Computed values

When tetragonal Ti8N5 in P-4m2 (element: Ti) is calculated with DFT (r2SCAN), the principal EFG component V_zz at Ti is 4.86 10²¹ V/m², the field-gradient asymmetry (V_xx − V_yy)/V_zz at the Ti nucleus is 0.77, the quadrupolar coupling constant C_Q for ⁴⁹Ti is 29.05 MHz and the frequency of ⁴⁹Ti's highest NQR line is 5.91 MHz.